Calculated properties

RPBE//r2SCAN+rVV10 gives the reaction O-H* + Sb(NMe2)3 → O-Sb(NMe2)2* + HNMe2 (first ligand exchange) on α-cristobalite SiO2(101) surface with a single-silanol density of 4.9 nm⁻² (1.63 nm² cell) (remark: r2SCAN+rVV10 missed its lab check on barriers; a barrierless path may exist) an activation barrier relative to the adsorbed state of -0.18 eV, an E_TS − E(separated reactants) of -0.05 eV, a reverse barrier (largest rise from a minimum to a saddle) of -0.21 eV and a maximum uphill energy along the full pathway through desorption, from any state to any later one of 0.22 eV.